First-principles data

Q: What does PBEsol with the coupling to phonons, with spin-orbit coupling give for trigonal Pd3Bi5Te (No. 156)?
A: The electronic heat capacity coefficient γel (SOC included) is 14.08 mJ/(mol K²).